First-principles data

Crystal & Symmetry & Case & Method & Remark & Result \\
\hline
bare Ge(100), with buckled dimers (p(2×2)) & - & Ti atom (bonded to 4 N, and to Ge of the surface) of intact adsorbed Ti(NMe2)4, coverage 0.78 per nm² & r2SCAN+rVV10 & - & shortest bond length Ti-N 1.90 Å; longest bond length Ti-N 2.25 Å; bond length Ti-Ge (to the surface) 2.82 Å; height above the adsorbate-free surface's top heavy atom 1.9 Å \\
single Ag adatom on 1L-MoSe$_{2}$ & - & - & transition-state theory on r2SCAN+rVV10 & this method missed its lab check on barriers; only a scale, as the barrier is under 3 kT & rate per path of hopping in the easiest direction (25 °C) 4.8e+10 s⁻¹; rate per path of hopping in the easiest direction (100 °C) 8.7e+10 s⁻¹; rate per path of hopping in the easiest direction (250 °C) 1.7e+11 s⁻¹; rate per path of hopping in the easiest direction (400 °C) 2.5e+11 s⁻¹ \\
alpha-Al$_{2}$O$_{3}$ & R$\bar{3}$c & substitutional Hf impurity at the Al site adjacent to a substitutional Hf impurity at the Al site, charge -1, spin 1/2, about Ci symmetry, nucleus: O with 2 Al at 1.74 to 1.83 Å and 2 Hf at 2.09 to 2.11 Å, 2.09 Å from the atom with the most spin, mean of 2 alike & r2SCAN on HSE06 geometries & - & quadrupole coupling eQVzz/h of ¹⁷O -2.11 MHz; net spin on the atom (in its Voronoi cell) 0.054 electrons \\
lone N atom on free-standing monolayer h-BN with a four-atom defect hole consisting of one B site and its three neighbouring sites & - & at the transition state for permeation & r2SCAN+rVV10 & bonds of the sheet break open; changing places with one of the sheet's atoms may be far easier & calculated gap between the filled and empty levels at Γ (in a periodic sheet of 68 atoms) 1.74 eV \\
the reaction CH3OH* → CH3* + OH* on Mo(110) precovered with 12.5 CO per nm² & - & 1.12 nm² cell & harmonic transition-state theory on optB88-vdW//rev-vdW-DF2 & the same calculation in rev-vdW-DF2 missed its lab check on clean surfaces' barriers & log10 of the forward rate constant in s⁻¹ (200 °C) 0.4; log10 of the forward rate constant in s⁻¹ (300 °C) 2.7; log10 of the forward rate constant in s⁻¹ (400 °C) 4.2; log10 of the backward rate constant in s⁻¹ (300 °C, per site at unit coverages) -1.2; log10 of the reaction probability per collision from the gas (300 °C, if the layer doesn't block it) -11.6 \\
OH-terminated 4H-SiC(0001), one OH per outermost Si atom & - & ordered monolayer of the aminosilane C11H19NSi (O-H* + R-SiMe2(NMe2) → O-SiMe2R* + HNMe2, R = benzyl), areal density 2.04 nm⁻², 1-molecule supercell & optB88-vdW on rev-vdW-DF2 geometries & this kind of calculation missed its lab check; on the hexagonally stacked one of this polytype's two terraces; such changes were mostly too negative; the uncoated slab has two close forms, which differ in work function & change in work function on coating (the step in the vacuum level, with no band bending) 0.26 eV \\
monoclinic HfO$_{2}$ & P2$_{1}$/c & substitutional Ti impurity at the Hf site adjacent to a substitutional S impurity at the O site, charge -2, spin 1, on the O site with 3 Hf at a mean 2.08 Å, about C1 symmetry, nucleus: Hf with 6 O at 2.02 to 2.29 Å and 1 S at 2.51 Å, 3.46 Å from the atom with the most spin & r2SCAN on HSE06 geometries & - & net spin on the atom (in its Voronoi cell) 0.012 electrons \\
oxidation of the Si-Si linkage in SiH(SiH$_{3}$)$_{2}$-SiH$_{3}$ (a molecular model of silicon) in aqueous media with H$_{2}$O$_{2}$ as the oxidant & - & cluster-continuum, 1 added explicit waters, etchant at 1 M, stepwise oxidative path & ωB97M-V/SMD//B3LYP-D4 & this method missed its lab check & Gibbs energy barrier at 25 °C (largest rise from the reactants or any minimum reached first) 138.9 kJ/mol; log10 of the Eyring rate per bond in s⁻¹ (25 °C, 1 mol/L of etchant) -11.5; log10 of the second-order Eyring rate constant per bond in L mol⁻¹ s⁻¹ (25 °C, dilute limit) -11.5 \\
interstitial oxygen near the interface between amorphous HfO$_{2}$ and the underlying amorphous In$_{2}$O$_{3}$ & - & inside the amorphous In$_{2}$O$_{3}$ film, 1.4 Å off interface 1, +2 state bonded to 2 indium and 1 oxygen, -2 state bonded to 4 indium & HISS & one site in one model; a metastable level in HSE06; its depth differs with its charge; the same calculation in HSE06 missed its lab check & transition level above valence band of amorphous In2O3 (+1/0) 1.41 eV \\
gas-phase protolysis NbCp(CO)4 + HCOOH → Nb(HCOO)(CO)4 + CpH & - & - & transition-state theory with Eckart tunneling on ωB97M-V//ωB97X-D3(BJ) & this method missed its lab check on rates & log10 of the reaction probability per collision (100 °C, high-pressure limit) -27.3; log10 of the reaction probability per collision (200 °C, high-pressure limit) -22.9; log10 of the reaction probability per collision (300 °C, high-pressure limit) -19.9; log10 of the reaction probability per collision (400 °C, high-pressure limit) -17.8 \\
a-SiO$_{2}$ with 4.1 surface OH sites per nm² & - & band of the antisymmetric C-H stretch of CH2 bonded to two C (mixed with the antisymmetric C-H stretch of CH2 bonded to C and Si; one mode per cell) at the reacting site before the step O-H* + O-Si(nPr)Cl2* → (O)2Si(nPr)Cl* + HCl (earlier: Si(nPr)Cl3 binds at O-H and loses Cl as HCl), 1.5 nm² supercell & PBEsol & not checked against measurements; one small patch, and a learned potential made the glass & infrared intensity (per cell, field normal to the surface) 2.1 km/mol \\
one Cl atom on free-standing monolayer h-BN with a six-atom hole (one ring) & - & - & r2SCAN+rVV10 & r2SCAN+rVV10 missed the one such barrier measured; the atom falls into the opening, which then holds it; leaving the opening costs more & barrier to pass through the sheet from where it lands 0.00 eV \\